GGA-PBEsol run on Zr4CSb2As (P-3m1, trigonal), (11-20)-oriented surface, 3.6 Å film finished: calculated band gap = 0.00 eV
HSE run on PbSn5Se6 (C2/m, monoclinic), (010)-oriented surface, 6.3 Å film finished: calculated band gap = 0.00 eV